Ba2PrRuO6 in #123, ordered, space group P4/mmm, 67% unlike pairs by HSE06 -> magnetic moment 0.3 μB/atom
PtCo5Ni4 in P3m1 by PBEsol -> magnetic moment 1.1 μB/atom
TiAlO3 in #62, +3% isotropic strain within the (001) plane by WC -> magnetic moment 0.2 μB/atom
langasite-type Sr3Fe3Si2SbO14, FM configuration by r²SCANh -> magnetic moment 0.7 μB/atom
FePtPd3Cu3 in #25 by PBEsol -> magnetic moment 0.5 μB/atom
ZnNi2Br6 in #162, constrained to the CdNi2Br6 lattice by r²SCAN+rVV10 -> magnetic moment 0.4 μB/atom
V3SnO8 in #3, +2.25% biaxial strain in (100), no Poisson relaxation by MGGAC -> magnetic moment 0.3 μB/atom
VPd5 in #65, -1.6% isotropic strain within the (100) plane by SOGGA -> magnetic moment 0.1 μB/atom